{"formula": "monoclinic hafnium oxide", "case": "S–Ba complex (S_O–Ba_Hf), in its lowest form at each charge", "xc": "DD-r²SCAN", "remark": "not checked against measurements", "ΔV_rel (q = +2, E_F = E_V) [Å^3]": 19.8, "relaxation volume of the defect with charge +2, electron chemical potential at the CBM [Å^3]": 22.3, "formation energy shift per percent of tensile biaxial (001) strain, q = +2, at E_F = E_V [meV/%]": -448, "linear coefficient of E_f(ε) for uniaxial stress in the [100] direction, ε > 0 in tension, charge state +2, ε_F at the VBM [meV/%]": -114}
{"formula": "3C-silicon carbide", "sg": "F-43m", "case": "vacancy–Te complex (V_Si–Te_Si), in the lowest form on its migration path", "xc": "r2SCAN", "remark": "depends on the cell's size; not checked against measurements", "V_rel (q = 0) [Å^3]": -1.7}